Simulation summary

monoclinic HfO2 (space group P2_1/c), Ag interstitial (Ag_i), charge 0, spin 1/2, about C1 symmetry, nucleus: O with 3 Hf at 2.03 to 2.15 Å, 2.56 Å from the atom with the most spin by PBEsol on HSE06 geometries (remark: this charge is never the stable one; the sign means little, as η is near 1) => C_Q(¹⁷O) 0.66 MHz
aqueous acid attack by H3O⁺ on cluster-modeled ZrO2 (Zr(OH)3-OZr(OH)3) with hydrolytic Zr-O bond rupture, 2 further explicit waters, etchant at 1 mol/L, hydrolysis by ωB97M-V/SMD//B3LYP-D4 (remark: this method missed its lab check; includes the metal's uptake of water; the metal may hold too few waters; forms with a further bridge, which can be much lower, were left out) => free energy of the pre-reaction complex with respect to the isolated reactants at 25 °C -97.2 kJ mol⁻¹, activation free energy ΔG‡ for breaking the Zr-O bond at 25 °C (referenced to infinitely separated reactants) -50.6 kJ mol⁻¹, free energy of the product complex with respect to the isolated reactants at 25 °C -60.1 kJ mol⁻¹
H_i in the interface region of Al2O3 on In-terminated InAs(001), 7.1 Å into the InAs from interface 1, the upper cation-terminated (001) face of InAs against Al2O3, bonded to 1 As at charge +1, bonded to 1 In at charge -1 by r2SCAN (remark: one site in one model; its depth differs with its charge; the same calculation in HSE06 missed its lab check) => defect effective U parameter centered on charge state 0 -0.81 eV
NH2/NH-terminated β-Si3N4(0001) (6.0 and 6.0 nm⁻², respectively), reaction N-Si(SiCl3)Cl2* + NH2 → N-Si(SiCl3)Cl(NH2)* + Cl (ligand's substitution by a radical; following N-H* + Si2Cl6 → N-Si(SiCl3)Cl2* + HCl; the grafted Si is bonded to one NH of the surface; SiCl3 = trichlorosilyl), 1.50 nm² cell by RPBE//r²SCAN+rVV10 (remark: not checked against measurements; a state is metallic, and so sensitive to the k-mesh) => reaction energy from isolated reactants to adsorbed products (before desorption) -0.85 eV, E_des of the gas-phase product 0.95 eV
α-Al2O3, pair made of a F atom occupying an O lattice site and a Ca atom occupying an Al lattice site (F_O–Ca_Al), charge -1, spin 1/2, about C1 symmetry, nucleus: Ca with 5 O at 2.08 to 2.36 Å and 1 F at 2.09 Å, part of the defect, 3.23 Å from the atom with the most spin by r²SCAN on HSE06 geometries (remark: this charge is never the stable one; the isotropic part lacks core polarization) => ⁴³Ca Fermi contact coupling -44.5 MHz, anisotropic ⁴³Ca hyperfine constant b (A∥ = a + 2b) -3.82 MHz
wurtzite AlN, pair made of a Mg atom occupying an Al lattice site and a Mg atom occupying an Al lattice site (Mg_Al–Mg_Al), charge -1, spin 1/2, about Cs symmetry, nucleus: Al with 4 N at 1.85 to 1.90 Å, 2.95 Å from the atom with the most spin by HSE06 (remark: the isotropic part lacks core polarization) => principal ²⁷Al hyperfine coupling of smallest magnitude 2.85 MHz, intermediate-magnitude principal value of the ²⁷Al hyperfine tensor 2.97 MHz, largest-magnitude principal value of the ²⁷Al hyperfine tensor 4.05 MHz
O vacancy near the interface of HfO2/SiO2 on the (001) surface of Si, 0.4 Å into the amorphous SiO2 from interface 3, the second interface of SiO2 with HfO2, at a site bonded to 2 Hf + 1 Si by HSE06 (remark: one site in one model; one charge is only metastable; this method missed its lab check; includes rebonding) => ΔQ between the relaxed geometries of charge states +1 and 0 12.7 amu^½ Å
oxygen vacancy near the HfO2/GaAs(110) interface, 5.4 Å into the amorphous HfO2 from interface 1, the upper (110) face of GaAs against HfO2, at a site bonded to 3 Hf, Fermi level at the VBM of GaAs, against O2 molecules by HSE06 (remark: one site in one model; not checked against measurements) => ΔH_f (q = +1) 5.42 eV, ΔH_f (q = 0) 6.48 eV
adsorbate-free CoSi2(111) cut to expose an intact Si-Co-Si sandwich layer, Cl atom (bonded to W, and to Si of the surface; one of 3 alike) of intact adsorbed WCl5, coverage 0.91 per nm² by RPBE ΔSCF on r²SCAN+rVV10 geometries (remark: not checked against measurements; may be in another magnetic state; at best metastable, as a reacted form is lower) => Cl 2p3/2 binding energy shift relative to Cl bonded to H in gas-phase HCl (work function of the adsorbate-free surface added) -3.54 eV
F-precovered Ru(0001) (11.8 F per nm²) with adsorbed CH2, 1.02 nm² cell by rev-vdW-DF2 => shortest C-Ru distance (adsorbate C, surface Ru) 2.06 Å, shortest H-Ru distance (adsorbate H, surface Ru) 1.91 Å, longest C-H bond length in the adsorbate 1.18 Å
cubic Al3Sc (space group Pm-3m), dissolved Zr, rich limits set by the pure elements or spontaneous vacancies, ignoring other compounds by r2SCAN (remark: this method missed its lab check; this route is in doubt) => activation energy for Al-vacancy-mediated diffusion at equilibrium under Al-rich conditions, referenced to the most stable site 5.88 eV, equilibrium activation energy Q for diffusion via Al vacancies in the Sc-rich limit, measured from its lowest-energy site 2.60 eV
Ga7AlAs8 (space group F-43m), Pb on Al's site, an ordered alloy by r2SCAN => Q_Bader(Pb), q = +1 0.60 e, Q_Bader(Pb), q = 0 0.58 e
H3O⁺-assisted cleavage of the Al–N bond by HF in water for the Al(OH)2(H2O)-NHAl(OH)2(H2O) cluster model of AlN, 3 further explicit waters, etchant at 1 mol/L, its parts already together, a path on which the metal first binds the new group by PBE0-D3(BJ)/SMD//B3LYP-D4 (remark: this method missed its lab check; includes the metal's uptake of water; the metal may hold too few waters; forms with a further bridge, which can be much lower, were left out) => ΔG‡(TS1) vs. separated reactants (Al–F formation, 25 °C) -34.4 kJ mol⁻¹, free energy of the product complex with respect to the isolated reactants at 25 °C -135.4 kJ mol⁻¹
wurtzite BeO (space group P6_3mc), pair made of a H interstitial and a Li atom occupying a Be lattice site (H_i–Li_Be), charge 0, atom: Li with 1 H at 1.68 Å, 4 O at 1.73 to 1.87 Å and 3 Be at 2.16 to 2.19 Å, part of the defect by HSE06 ΔSCF on r²SCAN geometries (remark: such values missed their lab check, which had only other elements) => Li 1s BE shift referenced to the lithium-on-beryllium defect with charge -1 1.26 eV
gaseous Si(nBu)Cl3, name: butyltrichlorosilane by G0W0@ωB97X-D3(BJ)//ωB97X-D3(BJ) (remark: not checked against measurements) => electron binding energy of occupied level 16, numbered downward from the highest with degenerate levels taken together 21.2 eV, electron binding energy of occupied level 17, numbered downward from the highest with degenerate levels taken together 23.7 eV, electron binding energy of occupied level 18, numbered downward from the highest with degenerate levels taken together 25.3 eV, electron binding energy of occupied level 19, numbered downward from the highest with degenerate levels taken together 25.6 eV, electron binding energy of occupied level 20, numbered downward from the highest with degenerate levels taken together 26.4 eV
H_i near the a-La2O3/a-SiO2 interface, 1.6 Å into the amorphous La2O3 from interface 1, bonded to 1 La + 1 O at charge +1, bonded to 3 La at charge -1 by HISS (remark: one site in one model; the H stays a proton, with its electrons on the stack's own atoms; not converged with the cell's size; its depth differs with its charge; the same calculation in HSE06 missed its lab check) => defect effective U parameter centered on charge state 0 -3.27 eV
S-decorated V_O near the interface between amorphous Al2O3 and the (-201) face of β-Ga2O3, 1.1 Å into the amorphous Al2O3 from interface 1 by HISS (remark: one site in one model; shallow levels aren't counted; the passivant doesn't stay bonded at the defect; includes a wider rearrangement of the stack; a more oxidized form may be more stable; its depth differs with its charge) => stable charge state q for E_F at valence-band maximum of β-Ga2O3 6 e, equilibrium charge state for E_F at E_C of β-Ga2O3 0.00 e
aqueous etch step in which acetic acid breaks the Si-O bond of the SiO2 model cluster SiF3-OSi(OH)3, 3 further explicit waters, etchant at 1 mol/L, associative path by LC-ωPBE-D3(BJ)/SMD//B3LYP-D4 (remark: this method missed its lab check; the change with temperature is unreliable) => log10 of the reaction rate per bond in 1/s from the Eyring equation at 80 °C with 1 M etchant 3.7
HfZrO4 (space group P2_1), Re atom occupying a Zr lattice site (Re_Zr), an ordered alloy by HSE06 => closest rhenium–oxygen distance, charge state +3 1.76 Å, displacement of Re from the lattice site in charge state +3 0.07 Å, closest rhenium–oxygen distance, charge state +2 1.83 Å, displacement of Re from the lattice site in charge state +2 0.05 Å, closest rhenium–oxygen distance, charge state +1 1.95 Å, displacement of Re from the lattice site in charge state +1 0.06 Å
gaseous LaCl3(NMe3), name: trichloro(trimethylamine)lanthanum by ωB97M-V//ωB97X-D3(BJ) => proportion of N 2p character in the vertically ionised molecular orbital 44 %, proportion of Cl 3p character in the vertically ionised molecular orbital 23 %, proportion of H 1s character in the vertically ionised molecular orbital 17 %, proportion of C 2p character in the vertically ionised molecular orbital 7 %, root-mean-square radius of the orbital emptied on vertical ionisation 2.3 Å
otherwise H-covered Si(111), band of the antisymmetric Si-H stretch of SiH2 bonded to Cl and Si (one mode per cell) at the reacting site after the step SiH2Cl2(g) → SiH2Cl* + Cl* (at two neighbouring top atoms (bare Si and bare Si)), 1.2 nm² cell by PBEsol (remark: not checked against measurements; the product may have lower forms) => out-of-plane IR intensity per cell 1.3 km/mol
amorphous InGaZnO4 of low density (5.53 g/cm³), O atom (bonded to 1 Ga and 2 Zn; 3.79 Å from the defect) at interstitial H (charge -1; as H on metal; nearest metals Ga at 1.5 Å, Ga at 2.7 Å, Ga at 2.8 Å, Ga at 3.2 Å and Zn at 3.3 Å) by r2SCAN (remark: such values missed their lab check; a learned potential made the glass; usually not the lowest form at this charge; includes a lasting rearrangement of the glass) => oxygen-17 quadrupolar coupling C_Q 5.19 MHz, asymmetry parameter η of the electric field gradient tensor 0.17
adsorbate-free Ge-terminated Si(001) surface with 2×1 periodicity, reaction Al (second layer) + Ge (top layer) → Al (top layer) + Ge (second layer) (direct exchange between the top two layers; the two bonded atoms swap places directly, with no adatom or vacancy to help), 2.36 nm² cell by r²SCAN+rVV10 (remark: not checked against measurements; the reference surface relaxed to a lower form) => activation energy 1.20 eV
aqueous conversion of [Bi(C2H6NO)(C2H8NO)(H2O)4]³⁺ (distorted pentagonal bipyramidal, singlet, ligand bound by 1 alcohol O, 1 alcohol OH and 1 amine N, protonated at amine N and coordinated alcohol O) to [Bi(C2H7NO)(C2H8NO)(OH)(H2O)4]³⁺ (pentagonal bipyramidal, singlet, ligand bound by 1 alcohol O and 1 alcohol OH, protonated at amine N ×2 and coordinated alcohol O), balanced by liquid water; ligand, in any protonation state: ethanolamine by r²SCAN-D4/SMD//B3LYP-D4 with no outer waters (remark: not checked against measurements) => standard free energy change ΔG° at 25 °C 13.6 kJ mol⁻¹